Computed values

Q: What does r2SCAN+rVV10 give for the reaction N-H* + Mn(EtCp)2 → N-Mn(EtCp)* + EtCpH (Mn(EtCp)2 = bis(ethylcyclopentadienyl)manganese) on amorphous Si<sub>3</sub>N<sub>4</sub> with 4.3×10¹⁴ cm⁻² NH<sub>2</sub> and 4.3×10¹⁴ cm⁻² NH (1.16 nm² surface unit cell) (remark: its edge-sharing tetrahedra may be unusually reactive; one patch of a glass that a learned potential made; the slab has a lower form)?
A: The bond distance of the new Mn-N bond in the final state is 1.98 Å.